DFT results

double perovskite Sr₂LuBiO₆(010) surface, t_film = 8.9 Å; r2SCAN+D4; ionization energy: 5.76 eV
Cd₄ZnS₃Se₂(010) surface (Cm), t_film = 6.2 Å; BEEF-vdW (remark: doubtful: it includes the strain energy of another functional's geometry); E_surf: 0.39 J/m2
Ca₂BiF (P4/nmm); r2SCAN; formation energy from the elements: -2.20 eV per atom
HfPt₂Si₂ (I4/mmm); PBEsol; formation energy from the elements: -0.76 eV per atom